DFT results

We ran r2SCAN+rVV10 on SrZnOF2 (Cmcm) and found that its net moment is 0.00 μB/atom. We ran DFT-PBE on Li2Cu2HfSe4 (Pban) and found that its volume is 22.7 Å³/atom. When RbAuCl3 (I4/mmm) is calculated with r2SCAN+D3, the volume is 28.3 Å³/atom. When Li2PdF5 (I4/m) is calculated with DFT-r2SCAN, the net moment is 0.00 μB/atom. We ran DFT-HSE06 on double perovskite Cs2AgInF6 (Fm-3m) and found that its calculated least direct gap is 4.14 eV. When KAuSe2 (P4/mbm) is calculated with DFT-HSE06, the energy of formation is -0.64 eV/atom. We ran DFT-r2SCAN on YFe4Pd2 (P42/mnm) and found that its volume is 15.9 Å³/atom. When CsNbN2 (I-42d) is calculated with DFT-PBE, the energy of formation is -0.81 eV/atom. When MnFeF4 (I41md) is calculated with r2SCAN+U, the largest atomic moment is 4.22 μB, the magnetisation is 0.00 T and the lead of parallel spins over the best other order is -21 meV per magnetic atom. We ran DFT-r2SCAN on Rb3Cd2F7 (I4/mmm) and found that its density is 4.62 g/cm³, its energy above competing phases is -1 meV/atom and its cohesive energy is 3.62 eV/atom. We ran r2SCAN+rVV10 on CoSBr (F-43m) and found that its density is 4.88 g/cm³, its energy above competing phases is 69 meV/atom and its cohesive energy is 3.68 eV/atom. When EuCrN3 (Pm-3m) is calculated with DFT-PBE, the volume is 10.9 Å³/atom. When K2S2O6 (P63mc) is calculated with DFT-PBE, the calculated band gap is 5.02 eV. We ran r2SCAN+rVV10 on SrMg2As2 (P-3m1) and found that its volume is 24.8 Å³/atom. When NaAuTe2 (P4/mbm) is calculated with HSEsol, the net moment is 0.00 μB/atom. We ran DFT-r2SCAN on NiFe(CN)4 (Cmmm) and found that its density is 2.18 g/cm³, its energy above competing phases is 353 meV/atom and its cohesive energy is 5.58 eV/atom.